We ran RS-DDH on Ca2LaAgF8 (I4/mmm) and found that its theoretical direct gap E<sub>g</sub>,dir is 7.991 eV.